DFT results

| Formula | System | Method | Remark | ETS relative to neutral DB + HF(g) [eV] |
|---|---|---|---|---|
| a Si dangling bond (backed by three O) near the interface of SiO2 on Si(001) (model 4) | 3.3 Å into the amorphous SiO2 from interface 1, total charge 0, reaction: Si• + HF → Si-F + H | RPBE | one path at one site in one model; the released atom ends up bonded, not free; not checked against measurements | 0.83 |